Cd3ZnS2Se2 (space group Cmm2), P substituting for Se, 1 in 8 by PET-OMat-S (machine-learned potential) -> energy of substitution 1.65 eV